Formula; Symmetry; Case; Functional; Remark; Result
(111)-oriented cubic Cu3Sn surface; #221; 4.4 Å slab; r2SCAN; -; "⟨d_NN⟩ 2.582 Å; slab thickness between the outermost nuclei 2.729 Å; min. internuclear distance 2.532 Å"
(110)-oriented tetragonal YHf4Ru5 surface; #123; 4.6 Å slab; PET-OMAD-S (machine-learned potential); -; surface energy σ 2.0 J/m^2
(001)-oriented orthorhombic CuSn2 surface; #62; 5.9 Å slab; HSE06; -; calculated energy gap 0.0 eV
monoclinic CdHg7S4Se4; #6; Cu_Hg (site 4 of 7), 1/14 substitution; r2SCAN; -; "unit-cell edge length a 7.360 Å; b 4.222 Å; lattice parameter c 14.07 Å; average bond length at the dopant site (4 nearest neighbors) 2.375 Å; lattice volume change on a per-atom basis -2.597 %"
orthorhombic Ta2NbVW2Mo2; #63; -; TM; doubtful: it includes the strain energy of another functional's geometry; mixing enthalpy with respect to Cmmm TaNbWMo and Cmmm TaVWMo 11.73 meV per atom
trigonal Pt5SSe4Te5; #156; Cu_i (q = 0), 45-atom supercell, referenced to the pure elements; rVV10; -; defect formation energy 0.9 eV
SnAs; -; (10-10) film, about 10 Å thick, with Sb for the outermost As; HSE06; -; electron work function 4.5 eV
orthorhombic ScNbB3; #63; B_i (q = 0), 50-atom supercell, referenced to the pure elements; r2SCAN+SOC; doubtful: it includes the strain energy of another functional's geometry; defect formation energy 2.4 eV
NbO; Pm-3m; P substituting for O, 4.17% P; r2SCAN; -; "unit-cell edge length a 4.246 Å; average bond length at the dopant site (4 nearest neighbors) 2.308 Å; lattice volume change on a per-atom basis 1.990 %"
SrRu2O6; P-31m; Os substituting for Ru, 1 in 6; GAM; doubtful: it includes the strain energy of another functional's geometry; substitution energy -0.4 eV
Bi2Ge3O9; P63/m; Ir substituting for Bi, 1 in 4; PBEsol; -; substitution energy 4.9 eV
triclinic Ga7PAs5Sb; #1; Si_Ga (site 3 of 7), 1/14 substitution; PBEsol+D3; doubtful: it includes the strain energy of another functional's geometry; substitution energy 1.0 eV
FeCu2Co2Pt4; Cm; -; GAM; -; "average DOS within approximately ±0.4 eV of the Fermi level 0.916 states/eV per atom; spin polarization P close to the Fermi level -66.89 %; highest spin moment of any atom 3.150 μB"
Ta2WTiC4; Cmmm; neutral Ta-on-W antisite, 32-atom cell; PBEsol; -; average DOS within approximately ±0.4 eV of the Fermi level 0.323 states/eV per atom
(100)-oriented tetragonal USiS surface; #129; 9.3 Å slab; LDA; -; "average DOS within approximately ±0.2 eV of the Fermi level 2.009 states/eV per atom; spin polarization P close to the Fermi level 60.49 %; highest spin moment of any atom 1.722 μB"
TaWS3Se; -; Cl_S (site 1 of 3) in a sheet, 1/18 substitution; LDA; -; average DOS within approximately ±0.4 eV of the Fermi level 0.377 states/eV per atom
rhombohedral FrOsF6; #148; Li_i (q = 0), 24-atom simulation cell; PBEsol; -; "M_tot per cell 8 μB; highest spin moment of any atom 1.468 μB"
orthorhombic Cs4HBr3; #65; Te_Br (site 1 of 2), 16.7% Te-doped; r2SCAN; -; "M_tot per cell 1 μB; highest spin moment of any atom 0.751 μB"
monoclinic ThTa2O7; #12; N_O (site 1 of 7), 1/28 substitution; r2SCAN+rVV10; -; "M_tot per cell 1 μB; highest spin moment of any atom 0.656 μB"
(110)-oriented tetragonal Y4RuCu3 surface; #123; 4.8 Å slab; PET-OMat-S (machine-learned potential); -; surface energy σ 0.9 J/m^2
trigonal HfNb2VN4; #156; v_N (q = 0) (next to 3 Hf, 1 N and 3 V), 32-atom simulation cell; MS-PBEl; -; average DOS within approximately ±0.4 eV of the Fermi level 0.369 states/eV per atom
hexagonal BaGa5; #191; -; PBEsol; -; softest optical mode frequency at q = 0 (negative if unstable) 61.78 cm-1
(101)-oriented tetragonal HfPdZn4 surface; #123; 11.5 Å slab; r2SCAN; -; surface energy σ 1.6 J/m^2
(11-20)-oriented trigonal ScAu2AgGa2 surface; #164; 6.7 Å slab; r2SCAN+SOC; -; calculated energy gap 0.0 eV
monoclinic InGa2P3; #3; V_Ga (q = 0) (site 3 of 3), 24-atom supercell, referenced to the pure elements; PBEsol; -; defect formation energy 4.1 eV
(010)-oriented orthorhombic Cd4HgS4Se surface; #44; 4.2 Å slab; HSE06; -; ionization energy 6.1 eV
cubic Ba2SnBiO6; #225; -; r2SCAN; -; calculated energy gap 0.0 eV
(10-10)-oriented trigonal Mo2C surface; #162; 13.5 Å slab; HSE06; doubtful: it includes the strain energy of another functional's geometry; surface energy σ 3.3 J/m^2
NiPd3Ti4; Cm; -; r2SCAN; doubtful: it includes the strain energy of another functional's geometry; heat of formation -0.5 eV atom⁻¹
orthorhombic CoAsS; #31; As_Co (q = 0), 24-atom simulation cell; HSE06; -; average DOS within approximately ±0.4 eV of the Fermi level 0.149 states/eV per atom
C15 ScAl2; -; Hf_Sc, 1/8 substitution; r2SCAN; -; "unit-cell edge length a 7.536 Å; average bond length at the dopant site (16 nearest neighbors) 3.142 Å; lattice volume change on a per-atom basis -0.772 %"
rhombohedral Hf3ZrCo4; #166; V_Co (q = 0) (next to 5 Hf and 3 Zr), 32-atom supercell, referenced to the pure elements; PET-OMat-S (machine-learned potential); -; defect formation energy 1.1 eV